Compound; Case; Method; Remark; QCC C_Q for In-115 [MHz]
a-InGaZnO4 at a low density of 5.24 g/cm³; "In atom (bonded to 4 O; to 5 O without the defect; 3.76 Å from the defect) at an O vacancy (charge +2; the missing O was bonded to 1 In, 1 Ga and 1 Zn; nearest metals In at 2.2 Å, Zn at 2.2 Å, Ga at 2.8 Å, Zn at 3.1 Å and In at 3.5 Å)"; LAK on r2SCAN geometries; "such values missed their lab check, which had only other elements; a learned potential made the glass; includes a lasting rearrangement of the glass; the sign means little, as η is near 1"; 153